Computed values

compound	functional	closest atomic contact across the interface [Å]	interface dipole [eV]
fcc Pt(111) on a scheelite CaWO4(101) substrate	r2SCAN+rVV10	2.15	1.72